Within r²SCAN, As9 Si13 (space group C2/m, no. 12) is found to have a bulk modulus K of 19 GPa.
Within r²SCAN, O3 Pt1 Sr1 (space group Cmcm, no. 63) is found to have a bulk modulus K of 163 GPa.
Within r²SCAN+U, Hf3 O16 V4 (space group I-42d, no. 122) is found to have a bulk modulus K of 129 GPa.
Within r²SCAN+U, Ni5 O15 Sr6 (space group P321, no. 150) is found to have a bulk modulus K of 116 GPa.
Cd1 Hf1 In2 N4 (space group I-42m, no. 121) was studied in r²SCAN, where its bulk modulus K equals 141 GPa.
Mg2Zn3O8H8Br4Cl2 (space group P-1) was studied in r²SCAN+rVV10, where its bulk modulus K equals 26 GPa.
Within r²SCAN+rVV10, Mo1 Te1 (space group P63/m, no. 176) is found to have a bulk modulus K of 29 GPa.
Within r²SCAN, Bi8 F6 Si1 (space group C2/c, no. 15) is found to have a bulk modulus K of 22 GPa.
Within GGA-PBEsol, W3Re2C2N (space group P-6m2) is found to have a bulk modulus K of 402 GPa.
Ga2 Ge2 Ir2 Ru1 Zn1 (space group Pnn2, no. 34) was studied in r²SCAN, where its bulk modulus K equals 177 GPa.
Within r²SCAN+D4, Cd1 S2 Sb2 Se2 (space group Pnma, no. 62) is found to have a bulk modulus K of 30 GPa.
CaRu2O6 (space group P-31m) was studied in r²SCAN, where its bulk modulus K equals 111 GPa.